First-principles data

cubic Ir(110) on an orthorhombic BaTiO₃(100) substrate
functional: r2SCAN+rVV10
minimum atom–atom distance between film and substrate: 2.11 Å
interface dipole barrier: 0.371 eV

R-3m PtCoO2(01-12) on I41/amd LuVO4(100)
functional: r2SCAN+rVV10
minimum atom–atom distance between film and substrate: 1.85 Å
interface dipole barrier: -0.226 eV

orthorhombic BaAg₂(011) on a zircon-type YVO₄(100) substrate
functional: r2SCAN+rVV10
minimum atom–atom distance between film and substrate: 2.59 Å
interface dipole barrier: -2.13 eV

MAX-phase Zr₂InN(0001) on a rhombohedral Ba₂NF(101̄4) substrate
functional: r2SCAN+rVV10
minimum atom–atom distance between film and substrate: 2.04 Å
interface dipole barrier: 3.46 eV

fcc Au(100) on a monoclinic SrAl₄O₇(100) substrate
functional: r2SCAN+rVV10
minimum atom–atom distance between film and substrate: 2.32 Å
interface dipole barrier: 1.49 eV

I4/mmm NbGa3(101) on R-3c MgCO3(10-14)
functional: r2SCAN+rVV10
minimum atom–atom distance between film and substrate: 2.15 Å
interface dipole barrier: 0.390 eV

fcc Au(111) on a monoclinic Zn₃Mo₂O₉(001) substrate
functional: r2SCAN+rVV10
minimum atom–atom distance between film and substrate: 2.44 Å
interface dipole barrier: 0.490 eV

cubic V₃Ge(111) on a hexagonal Nd₂O₃(0001) substrate
functional: r2SCAN+rVV10
minimum atom–atom distance between film and substrate: 1.90 Å
interface dipole barrier: 1.21 eV

orthorhombic W₂C(010) on a rhombohedral AlF₃(011̄2) substrate
functional: r2SCAN+rVV10
minimum atom–atom distance between film and substrate: 2.19 Å
interface dipole barrier: -1.44 eV

cubic NbN(100) on an orthorhombic YBO₃(100) substrate
functional: r2SCAN+rVV10
minimum atom–atom distance between film and substrate: 2.22 Å
interface dipole barrier: 0.420 eV

cubic RuAl(110) on a rhombohedral AgScO₂(011̄2) substrate
functional: r2SCAN+rVV10
minimum atom–atom distance between film and substrate: 1.92 Å
interface dipole barrier: 0.939 eV

I4/mmm TiAl3(101) on I-42d CuGaTe2(110)
functional: r2SCAN+rVV10
minimum atom–atom distance between film and substrate: 2.38 Å
interface dipole barrier: 0.133 eV